DFT results

rev-vdW-DF2//r2SCAN+rVV10 run on bare Ru(0001), reaction Hf(NEtMe)4 → C12H31HfN4* + H* (by C-H scission; Hf(NEtMe)4 = tetrakis(ethylmethylamido)hafnium), 1.01 nm² cell (remark: not checked against measurements) finished: reaction energy (from the separated reactants to the adsorbed products) = -3.60 eV
rev-vdW-DF2 run on decomposition of surface-bound CHCHCHCH to surface-bound CHCHCHC and hydrogen adatom on Mo(110) (remark: not checked against measurements) finished: reaction energy (each species adsorbed separately) = -0.36 eV